| crystal | space group | system | theory | remark | result |
|---|---|---|---|---|---|
| indium gallium zinc oxide | R3m | Er-for-In substitution, ordered model, neutral, averaged over directions | PBEsol (partly with r2SCAN force constants) + T-matrix and Boltzmann transport | the same calculation in r2SCAN missed its lab check; the real, disordered material conducts heat much less well | lattice thermal conductivity at room temperature for a defect concentration of 1 × 10¹⁷ cm⁻³ 23.2 W/m·K; κL at room temperature with 1 × 10¹⁸ defects/cm³ 23.2 W/m·K; κ_lat(300 K) at a defect concentration of 1×10¹⁹ cm⁻³ 22.9 W/m·K; 300 K lattice thermal conductivity at a defect density of 1E20 cm-3 21.0 W/m·K; lattice thermal conductivity at room temperature for a defect concentration of 1 × 10²¹ cm⁻³ 15.2 W/m·K |
| H adatom on Cl-terminated Si(111) (one Cl per top-layer Si atom) | - | coverage 0.87 per nm² | r2SCAN+rVV10 | at best metastable, as a reacted form is lower in r2SCAN+rVV10; a bond of the surface opens | vacuum-level change caused by the adsorbate -0.01 eV; modulus of the adsorbate's Hirshfeld-projected spin magnetic moment 0.05 Bohr magnetons |
| Rh2Si | Pnma | (012) surface, outer planes as cut: Si/Si/Rh/Rh at depths of 0.0/0.2/0.4/0.5 Å, axes: 5.5 × 3.9 × 7.4 Å | r2SCAN+rVV10//rev-vdW-DF2 | not checked against measurements | E_surf (at mid-range chemical potentials) 2.6 J/m² |
| reaction intermediate of NbF5 + Al(CH3)3 → Nb(CH3)F4 + Al(CH3)2F (ligand exchange, gas phase) | - | singlet, with both the old and the new bonds | ωB97X-D3(BJ) | - | molar entropy at 298 K and 1 bar referenced to the isolated reactants -179.6 J/(mol K); net Hirshfeld charge on the first reactant moiety -0.07 e |
| surface reaction CCHC(C)O_ads → CCC(C)O_ads + H_ads on single-crystal Mo(321) | - | - | harmonic transition-state theory on r2SCAN+rVV10//rev-vdW-DF2 | the same calculation in rev-vdW-DF2 missed its lab check on barriers | log10 of the rate constant of the forward reaction in s⁻¹ at 200 °C 4.8; log10 of the rate constant of the forward reaction in s⁻¹ at 300 °C 6.3; log10 of the rate constant of the forward reaction in s⁻¹ at 400 °C 7.4; log10(k_rev/s⁻¹) at 300 °C, per site at unit coverages 4.4 |
| Ge:Bi (Fd-3m, [Bi] = 6.8×10²⁰ cm⁻³, 1.56% of Ge sites) | - | periodic array of neutral dopants, at the undoped r2SCAN lattice, no spin-orbit coupling, conduction band edge taken at L | LAK on r2SCAN geometries | not checked against measurements; the sampled k-points may miss some valleys | EF relative to the CB edge (undoped host, equal number of excess electrons, jellium countercharge) 0.374 eV |
| slab model of the orthorhombic Pca21 Hf0.5Zr0.5O2 (111) surface (free-standing, 5 cation layers) | - | polar axis c, Hf and Zr in alternate planes, in-plane lattice relaxed, with areas as cut, with 1 × (OH⁻ added on the positive face and H⁺ added on the negative face) per 45 Å² cell | r2SCAN+rVV10 | not checked against measurements | avg. bond length (cation layer no. 1 from the +P surface) 2.136 Å; avg. bond length (cation layer no. 2 from the +P surface) 2.132 Å; avg. bond length (cation layer no. 3 from the +P surface) 2.130 Å; avg. bond length (cation layer no. 4 from the +P surface) 2.129 Å; avg. bond length (cation layer no. 5 from the +P surface) 2.108 Å |
| MeNCH2 adsorbed on hydroxylated α-Al2O3(0001), with 15.3 bridging OH per nm² | - | coverage 0.73 per nm², intact | r2SCAN+rVV10 | not checked against measurements | E_ads (negative for stable adsorption) -0.51 eV |
| supported cluster of 4 antimony atoms on bare β-Mo2N(001) | - | unreacted with the surface | GGA-PBEsol | the same calculation in r2SCAN+rVV10 missed its lab check | energy of the heaped or upright form less the flat-lying form 2.87 eV |
| Sb substituting for Si at the coincidence interface of tetragonal WSi2(110) with Si-terminated 3C-SiC(111) | - | one solute atom per 0.71 nm², matched at 4:9 surface cells, rotated by 0.2°, SiC strained by -1.7% and -2.5% | GGA-PBEsol | the same calculation in r2SCAN missed its lab check; an idealized interface, with no sites tried inside the SiC | Rice-Wang ΔW_sep per solute, solute retained on the cleaved WSi2 surface (< 0 embrittling) -1.22 eV |
| Mo3Al8 | C2/m | jump of one matrix aluminum atom into an adjacent vacant aluminum site, 2.65 Å jump with fractional vector -0.04, -0.5, 0.18, from the 4i Al site whose nearest neighbor is Al at 2.65 Å to an equivalent one, cell with β = 101° | RPBE | not checked against measurements | saddle-point energy relative to the initial state 0.51 eV |
| (111)-oriented CoSi2 with a bare surface ending in the atomic planes Si, Co, Si | - | intact adsorbed W(CO)6, coverage 0.91 per nm² | r2SCAN on r2SCAN+rVV10 geometries | partly dissociated, with a bond stretched by over 18%; at best metastable, as a reacted form is lower | post-adsorption work function φ 5.22 eV |
| gaseous ZrCl4(PMe3) | - | name: tetrachloro(trimethylphosphine)zirconium | binary-encounter-Bethe (BEB) theory on Hartree-Fock orbitals with an ωB97M-V threshold | not checked against measurements; Hartree-Fock's electronic state may differ from DFT's | total EI cross section (70 eV) 27.1 Å²; total EI cross section (100 eV) 26.2 Å²; total EI cross section (200 eV) 20.5 Å²; total EI cross section (500 eV) 11.8 Å²; total EI cross section (1000 eV) 7.13 Å² |
| In-Ga-Zn oxide (amorphous, 2:1:1 metal atomic ratio) | - | O atom (bonded to 1 In and 2 Ga; 2.95 Å from the defect) at an O vacancy holding one H (charge +1; as H on metal; the missing O was bonded to 1 In, 1 Ga and 1 Zn; nearest metals Ga at 1.7 Å, Zn at 2.1 Å, In at 2.1 Å, In at 3.6 Å and In at 3.8 Å) | r²SCAN | not checked against measurements; a learned potential made the glass; without the cell's charged background, about 0.2 eV higher per unit of positive charge; with the core hole its sign may differ | O 1s XPS binding energy shift (initial-state approximation) referenced to the mean of all O sites in the defect-free film 0.39 eV; O 1s binding energy shift in the initial-state approximation, relative to the same atom without the defect 0.09 eV |
| Be-doped polar orthorhombic Hf0.5Zr0.5O2 (Pca2₁) with Be on 3.12% of cation sites and charge-compensating vacancies on 1.56% of O sites | - | (111) film at 0% biaxial strain, one quasi-random Zr16Hf15BeO63 cell, single domain, axis 1 the long one and 3 along the polarization as counted from fluorite | r2SCAN+rVV10 | - | frozen-ion piezoelectric constant e33 0.58 C m⁻²; internal-strain contribution to the piezoelectric constant e33 -1.98 C m⁻²; clamped-ion elastic stiffness constant c33 430 GPa |
| reaction Al(N(CH3)2)2(EtCp)* → Al(N(CH3)2)2* + (EtCp)* on Al/Ir-terminated IrAl(110) | - | - | optB88-vdW//rev-vdW-DF2 | the same calculation in rev-vdW-DF2 missed its lab check | reaction barrier measured from the adsorbed reactant 0.62 eV; apparent activation energy relative to the gas-phase reactant -2.74 eV |
| dehydrated amorphous SiO2 with strained, exposed Si sites and 1.4 free OH/nm² | - | surface O atom (bonded to Si, and to Si of the adsorbate; 0.9 Å below the adsorbate-free surface's top heavy atom) beside reacted SiH(NMe2)3 (split into C4H13N2Si (on O) and C2H6N (on Si)), coverage 0.69 per nm² | HSE06 ΔSCF on r2SCAN+rVV10 geometries | its lab check passed, but had no case like this; one small patch, and a learned potential made the glass; the surface is metastable, as it has a lower form; other products may be lower | EB(O 1s) (adsorbate-free surface E_vac = 0, calibrated to one experimental line) 537.57 eV; O 1s binding energy shift relative to the substrate peak -0.59 eV |
| Ru | P63/mmc | jump of one solute Zn atom into a neighboring Ru vacancy, 2.64 Å jump with fractional vector 0.33, 0.67, 0.5 | GGA-PBEsol | not checked against measurements | saddle-point energy relative to the initial state 0.94 eV |
| In9Ir2Ba | P6/mmm | r2SCAN structure | r2SCAN + SOC + Boltzmann transport with a constant relaxation time | the same calculation in r2SCAN missed its lab check on Hall coefficients for a constant mean free path | ordinary Hall effect (OHE) coefficient in a weak a-axis magnetic field at 295 K (negative for electrons) 15.0 ×10⁻¹⁰ m³/C; ordinary weak-field Hall coefficient at 295 K with the field along the c axis (negative for electron-like carriers) 27.9 ×10⁻¹⁰ m³/C; orientation-averaged normal Hall coefficient at 295 K (low field, negative for n-type conduction) 19.3 ×10⁻¹⁰ m³/C |
| pseudomorphic Pd/Cu(111) | - | - | rev-vdW-DF2 | the same calculation in r2SCAN+rVV10 missed its lab check on wetting | wetting energy per atom for monolayer 1 (relative to unstrained bulk metal, negative if wetting is favorable) -0.03 eV; layer 2 addition energy per atom, relative to the equilibrium bulk metal 0.34 eV; layer 3 addition energy per atom, relative to the equilibrium bulk metal 0.22 eV; surface energy change Δγ at 1 ML, with the film metal referenced to its bulk -0.08 J/m²; Eb(1 ML) = (E_slab + N E_atom − EML/slab)/N 4.05 eV; first-monolayer subsurface energy relative to the surface overlayer, per atom (negative if burial is favoured) 0.07 eV |
| monoclinic HfO2 | P21/c | interstitial Mg, with the pure elements as reservoirs | r2SCAN with HSE06 band edges | a lower state may be missing; not checked against measurements | formation energy with the Fermi level at midgap -0.17 eV; thermodynamically stable charge state at EF = E_VBM + Eg/2 2 e |
| clean (0001) surface of ruthenium in comparison with amorphous HfO2 bearing 6.7 OH per square nanometer | - | initial uptake of tetrakis(tert-butoxo)hafnium after the inhibitor acetylacetone (enol) (100 Pa; a layer with a one-molecule gap in each cell wherever it stays), precursor at 10 Pa | transition-state theory on optB88-vdW//r2SCAN+rVV10 (no better than guessing on published processes) | r2SCAN+rVV10 missed its lab check on sticking probabilities; first steps on ideal surfaces, not a film's selectivity; one patch of a glass that a learned potential made; this approach missed its lab check on selectivity; uptake on HfO2 is rough; uptake on Ru(0001) may be too high | log10 of the uptake rate ratio of Ru(0001) to HfO2 at 150 °C 18.6; log10 of the uptake rate ratio of Ru(0001) to HfO2 at 250 °C 15.8; log10 of the uptake rate ratio of Ru(0001) to HfO2 at 350 °C 13.8 |
| hydrogen interstitial defect in amorphous In-Ga-Zn oxide of metal composition In:Ga:Zn = 2:1:3 | - | 162-atom sample no. 7 | HSE06 (relaxed in HSE06) | a learned potential made the glass; not checked against measurements; the RPA puts such levels lower in energy | position of the (+1/-1) defect level below the bottom of the conduction band (energetically most favourable site for each charge, hydride centres only at -1) -0.78 eV; (+1/-1) charge transition level below the conduction band minimum, between the most stable site of each charge state -0.13 eV |
| the gas-phase reaction AsMe2(OMe) → AsMe2 + OMe | - | - | ωB97M(2)//PBE0-D3(BJ) | not checked against measurements | BDE at 298 K 306.2 kJ mol⁻¹ |